Computed values

formula, symmetry, system, observed, functional, result
TaPtS4, P2/m, -, -, optB88-vdW, volume 20.3 Å³/atom
InGa2P3, P3m1, -, -, PBEsol, lowest optical phonon at the zone centre (negative if imaginary) 54.03 cm⁻¹
NbMnP, Pnma, -1% axial strain in the [010] direction, -, MACE-MPA-0 (machine-learned potential), "energy relative to the unstrained cell 0.417 meV/atom; uniaxial stress, positive in tension -1.026 GPa"
α-cesium lead bromide, -, (111) plane strained biaxially by -2%, -, HSE06, theoretical smallest direct gap 2.235 eV
Ge2SbAuTe5, P3m1, +1% biaxial strain in the (0001) plane, -, PET-OMat-S (machine-learned potential), volume 28.3 Å³/atom
Cu2ZnGeTe4, I-42m, -, -, HSE06, theoretical band gap 0.34 eV
MgZn3SSe3, Pm, (001) plane strained biaxially by +1%, -, LDA, theoretical band gap 1.55 eV
niobium phosphide, P-6m2, -, -, PET-OMAD-S (machine-learned potential), volume 15.5 Å³/atom
rutile NbO2, P42/mnm, -, -, PBE, density of states at the Fermi level 0.555 states/eV per atom
Mg2TlAlCl8, Cmmm, -, -, PET-MAD-S 1.6 (machine-learned potential), lowest optical phonon at the zone centre (negative if imaginary) -43.61 cm⁻¹
KH2PO3Te, Cm, -1.2% axial strain in the [010] direction, -, PBEsol, mean electron effective mass 0.60 m_e
zinc-blende GaN, F-43m, +2.25% uniaxial strain along [111], "unstrained GaN (zincblende, F-43m): band gap = 3.3 eV (low temperature)", PBE, theoretical band gap 1.38 eV